Calculated properties

## beta-Si3N4, complex of an interstitial O atom and an interstitial H atom, charge 0, spin 1/2, about C1 symmetry, nucleus: Si with 4 N at 1.73 to 1.74 Å, 2.96 Å from the atom with the most spin
DD-PBE0 on HSE06 geometries results
remark: this charge is never the stable one; the isotropic part lacks core polarization
Fermi-contact hyperfine coupling a for silicon-29: -2.07 MHz
anisotropic ²⁹Si hyperfine constant b (A∥ = a + 2b): -0.47 MHz

## Si, complex of a substitutional C impurity and a substitutional Au impurity, charge -1, spin 1, about C3v symmetry, nucleus: Si with 4 Si at 2.35 to 2.37 Å, 3.82 Å from the atom with the most spin, mean of 6 alike
PBEsol on HSE06 geometries results
remark: the isotropic part lacks core polarization
Fermi-contact hyperfine coupling a for silicon-29: -10.7 MHz
anisotropic ²⁹Si hyperfine constant b (A∥ = a + 2b): -1.73 MHz

## 4H-SiC [P63mc], complex of the C vacancy and a Ge-for-Si substitution, 4H polytype, charge -1, spin 1/2, on the hexagonal site of C and the hexagonal site of Si, about C1 symmetry, nucleus: Si with 3 C at 1.88 to 1.91 Å, with the most spin
PBEsol on HSE06 geometries results
remark: the isotropic part lacks core polarization
Fermi-contact hyperfine coupling a for silicon-29: -380 MHz
anisotropic ²⁹Si hyperfine constant b (A∥ = a + 2b): -40.0 MHz

## low quartz (SiO2), complex of a B-for-Si substitution and an As-for-Si substitution, charge +1, spin 1/2, about C1 symmetry, nucleus: Si with 4 O at 1.60 to 1.65 Å, 3.32 Å from the atom with the most spin
r2SCAN on HSE06 geometries results
remark: HSE06, which gave the structure, may spread the hole too far; the isotropic part lacks core polarization
Fermi-contact hyperfine coupling a for silicon-29: 13.9 MHz
anisotropic ²⁹Si hyperfine constant b (A∥ = a + 2b): -0.52 MHz

## sinoite (Si2N2O), Sn-for-Si substitution, charge -1, spin 1/2, about C1 symmetry, nucleus: Si with 1 O at 1.61 Å and 3 N at 1.66 to 1.75 Å, 3.07 Å from the atom with the most spin
PBEsol on HSE06 geometries results
remark: this charge is never the stable one; the isotropic part lacks core polarization
Fermi-contact hyperfine coupling a for silicon-29: 4.07 MHz
anisotropic ²⁹Si hyperfine constant b (A∥ = a + 2b): -1.56 MHz

## zinc-blende Si0.5Ge0.5, complex of the Si vacancy and a P-for-Ge substitution, an ordered alloy, charge -1, spin 1, about C3v symmetry, nucleus: Si with 4 Ge at 2.40 to 2.41 Å, 2.41 Å from the atom with the most spin, mean of 3 alike
r2SCAN on HSE06 geometries results
remark: the ground state is unsure; the isotropic part lacks core polarization
Fermi-contact hyperfine coupling a for silicon-29: -3.29 MHz
anisotropic ²⁹Si hyperfine constant b (A∥ = a + 2b): -0.97 MHz